Within PBEsol, a Cd_In center in MgAuIn (space group No. 216) (1 in 16) (remark: doubtful) is found to have a mean density of states in a window of roughly ±0.4 eV centred on EF of 0.427 states/eV per atom. Within HSE06, a neutral Mg vacancy in MgAu5Al (space group P4/mmm) (28-atom cell) is found to have a mean density of states in a window of roughly ±0.4 eV centred on EF of 0.275 states/eV per atom. A neutral H interstitial in Pd3As (space group P1) (32-atom cell) was studied in MS1, where its mean density of states in a window of roughly ±0.4 eV centred on EF equals 0.387 states/eV per atom. Within HSE06, a Cd_Sb center in Sr2Pd4P3Sb (space group No. 115) (1 in 4) is found to have a mean density of states in a window of roughly ±0.4 eV centred on EF of 0.389 states/eV per atom. Within HSE06, a Hf_Ta center in TiTaMo2 (space group No. 123) (1 in 8) is found to have a mean density of states in a window of roughly ±0.4 eV centred on EF of 1.070 states/eV per atom. NbPtS3Te (space group No. 6) was studied in LDA, where its mean density of states in a window of roughly ±0.4 eV centred on EF equals 0.415 states/eV per atom. Within PBEsol, Ta2AlC (space group R3m) is found to have a mean density of states in a window of roughly ±0.4 eV centred on EF of 0.309 states/eV per atom. An O_i× center in CaCuAs (space group No. 187) (24-atom cell) was studied in PBEsol+U, where its mean density of states in a window of roughly ±0.4 eV centred on EF equals 0.240 states/eV per atom. An Al_Ga center in YScCu2Ga2 (space group No. 164) (1 in 12) was studied in r2SCAN+SOC, where its mean density of states in a window of roughly ±0.4 eV centred on EF equals 0.470 states/eV per atom. A Si_Ga× center (4-fold site) in BaGa3Si (space group No. 107) (45-atom cell) was studied in r2SCAN+SOC, where its mean density of states in a window of roughly ±0.4 eV centred on EF equals 0.253 states/eV per atom. Within r2SCAN, a Pt_Rh center in Y3RhSi3 (space group No. 2) (1 in 4) is found to have a mean density of states in a window of roughly ±0.4 eV centred on EF of 0.548 states/eV per atom. A Pd_In× center in La2Pd2In (space group No. 127) (30-atom cell) was studied in PBEsol, where its mean density of states in a window of roughly ±0.4 eV centred on EF equals 0.631 states/eV per atom. Within SOGGA, SrPd2SnP (space group No. 42) is found to have a mean density of states in a window of roughly ±0.4 eV centred on EF of 0.468 states/eV per atom. A V_O× center (site 1 of 8) in HfNb2TiO8 (space group No. 6) (24-atom cell) was studied in r2SCAN+D3(BJ) (remark: doubtful: the average over energy may be far from the value at the Fermi level itself, and can even change the other way), where its mean density of states in a window of roughly ±0.4 eV centred on EF equals 0.340 states/eV per atom. Within BEEF-vdW, Cu substituting for Au (site 2 of 4) in Pt2PdAu9 (space group P4/mmm) (1 in 18) is found to have a mean density of states in a window of roughly ±0.4 eV centred on EF of 0.412 states/eV per atom. BiSb5Te8 (space group Immm) was studied in r2SCAN, where its mean density of states in a window of roughly ±0.4 eV centred on EF equals 0.363 states/eV per atom and its mixing enthalpy with respect to Cmmm Bi3Te4 and Cmmm Sb3Te4 equals -4.783 meV atom⁻¹. Within r2SCAN+SOC, a Pt_Ta center in C15 TaCr2 (1 in 8) is found to have a mean density of states in a window of roughly ±0.4 eV centred on EF of 0.897 states/eV per atom. A Pt_Sn× center in LuPtSn (space group No. 157) (27-atom cell) was studied in r2SCAN, where its mean density of states in a window of roughly ±0.4 eV centred on EF equals 0.435 states/eV per atom. Within r2SCAN, NaCl-type uranium monobismuthide is found to have a mean density of states in a window of roughly ±0.4 eV centred on EF of 0.963 states/eV per atom, a near-EF spin polarization of 88.70 % and a maximum local spin moment of 2.783 μB. Measurements on UBi (Fm-3m) find an ordered moment of 3 μB (for U, neutron diffraction). Within BEEF-vdW, an I_S center (site 1 of 6) in WVS3Se (space group No. 156) (1 in 18) is found to have a mean density of states in a window of roughly ±0.4 eV centred on EF of 0.336 states/eV per atom, a near-EF spin polarization of -30.90 %, a total spin moment ms of the cell of 4.699 μB and a maximum local spin moment of 0.769 μB. Within r2SCAN, a neutral Sc-on-Hf antisite (next to 12 Al, 3 Hf and 1 Sc) in ScHf3Al8 (space group P3m1) (36-atom cell) is found to have a mean density of states in a window of roughly ±0.4 eV centred on EF of 0.403 states/eV per atom. A Pb_Sb center in Y5Sb3 (space group No. 193) (1 in 12) was studied in OFR2, where its mean density of states in a window of roughly ±0.4 eV centred on EF equals 0.771 states/eV per atom. Within PBEsol, a Nb_Ta center in TaW (space group No. 129) (1 in 16) is found to have a mean density of states in a window of roughly ±0.4 eV centred on EF of 0.694 states/eV per atom. Within r2SCAN, an Ag_In center (6-fold site) in Sr2In (space group No. 157) (1 in 9) is found to have a mean density of states in a window of roughly ±0.4 eV centred on EF of 0.870 states/eV per atom. Within MS-PBEl, a N_i× center in NbWGeSi3 (space group No. 99) (24-atom cell) is found to have a mean density of states in a window of roughly ±0.4 eV centred on EF of 0.319 states/eV per atom. Within HISS, a Zr_Au× center in Zr6AuGa (space group No. 200) (32-atom cell) is found to have a mean density of states in a window of roughly ±0.4 eV centred on EF of 0.769 states/eV per atom. Within r2SCAN-L, MgIrRhAl (space group No. 216) is found to have a mean density of states in a window of roughly ±0.4 eV centred on EF of 0.305 states/eV per atom. LaRh2NiGa4 (space group No. 166) was studied in HSE12, where its mean density of states in a window of roughly ±0.4 eV centred on EF equals 0.336 states/eV per atom. Sr substituting for Ba in Ba2Ti5O9 (space group P4/mmm) (1 in 4) was studied in HSE06, where its mean density of states in a window of roughly ±0.4 eV centred on EF equals 0.236 states/eV per atom. Ag substituting for Mg in Mg2VO4 (space group Fd-3m) (1 in 8) was studied in vdW-DF-C09, where its mean density of states in a window of roughly ±0.4 eV centred on EF equals 0.340 states/eV per atom, its near-EF spin polarization equals 95.13 %, its total spin moment ms of the cell equals 2.999 μB and its maximum local spin moment equals 0.876 μB. Within PBEsol, Mo4AsP7 (space group P1) is found to have a mean density of states in a window of roughly ±0.4 eV centred on EF of 0.184 states/eV per atom and a mixing enthalpy with respect to Cmc21 MoP2 and Cmc21 MoAs2 of -0.610 meV atom⁻¹. nickel monoboride (space group No. 63) was studied in r2SCAN+SOC, where its mean density of states in a window of roughly ±0.4 eV centred on EF equals 0.289 states/eV per atom.